Simulation summary

r²SCAN ΔSCF run on amorphous InGaZnO4 of low density (4.75 g/cm³), In atom (with a share of the trapped electrons; neighbours O at 2.01, 2.19 and 2.31 Å; nearest metal In at 2.72 Å; 2.7 Å from the defect) at interstitial H (charge -1; as a hydroxyl; nearest metals Zn at 2.6 Å, Zn at 2.6 Å, In at 2.7 Å, Ga at 2.8 Å and Ga at 3.1 Å) (remark: not checked against measurements; a learned potential made the glass; metals trap two of the electrons, and in HSE06 such forms are almost never as stable as charge +1; without the cell's charged background, about 0.2 eV higher per unit of positive charge) finished: In 3d BE shift vs. mean In BE of the defect-free film = -0.01 eV
r²SCAN ΔSCF run on amorphous In2O3, In atom (neighbours O at 2.05, 2.14, 2.15, 2.35 and 2.55 Å; H at 1.84 Å; nearest metal In at 3.18 Å; 1.84 Å from the defect) at interstitial H (charge -1; as H on metal; nearest metals In at 1.8 Å, In at 2.0 Å, In at 2.8 Å, In at 3.2 Å and In at 3.3 Å) (remark: not checked against measurements; a learned potential made the glass; usually not the lowest form at this charge; without the cell's charged background, about 0.2 eV higher per unit of positive charge) finished: In 3d BE shift vs. mean In BE of the defect-free film = -0.01 eV
r²SCAN ΔSCF run on a-In–Ga–Zn–O with cation ratio In:Ga:Zn = 2:1:1, In atom (neighbours O at 2.05, 2.07, 2.07 and 2.10 Å; nearest metal Ga at 2.98 Å; 2.12 Å from the defect) at an O vacancy (charge +2; the missing O was bonded to 4 In; nearest metals In at 2.1 Å, In at 2.2 Å, In at 2.6 Å, In at 2.9 Å and In at 3.5 Å) (remark: not checked against measurements; a learned potential made the glass; without the cell's charged background, about 0.2 eV higher per unit of positive charge) finished: In 3d BE shift vs. mean In BE of the defect-free film = 0.25 eV